PET-OMat-S+D3(BJ) (machine-learned potential) predicts that BiAlCl6 (space group R-3, rhombohedral) has a shear modulus (Hill average) of 20.43 GPa, a Young's modulus (Hill average) of 50.65 GPa, an elastic constant C11 of 57.17 GPa, an elastic constant C12 of 11.94 GPa, an elastic constant C13 of 23.52 GPa and an elastic constant C33 of 62.17 GPa.
SOGGA gives ZrTiSi2Se2 (space group P4mm) a shear modulus (Hill average) of 89.61 GPa, a Young's modulus (Hill average) of 217.3 GPa, an elastic constant C11 of 244.2 GPa, an elastic constant C12 of 83.76 GPa, an elastic constant C13 of 79.53 GPa and an elastic constant C33 of 175.1 GPa.
PBEsol predicts that PbHgSeTe (space group P2/m) has a volume of 27.9 Å³/atom.
PBEsol predicts that La2Rh4FeSb3 (space group P-4m2, tetragonal) has a volume of 20.2 Å³/atom.
PBEsol gives TeSe (space group F-43m, cubic) a volume of 36.2 Å³/atom.
HSE06 gives NaNbO3 (space group P4mm) a lattice constant a of 3.902 Å, a lattice constant c of 4.050 Å, a density of 4.414 g/cm³, a mean distance to the nearest neighbour of 2.022 Å, a shortest distance from O to its first shell of neighbours of 1.823 Å and a longest distance from O to its first shell of neighbours of 1.965 Å. In experiments on NaNbO3 (orthorhombic, Pbcm), the density is 4.55 g/cm³.
r2SCAN predicts that Ti2N2Se (space group P-3m1, trigonal) (same cell size and shape as Ti2N2S) has a bulk modulus of 213 GPa.
rVV10 gives thiourea (CH4N2S) (space group Pnma) a mean electron mass of 1.52 m_e.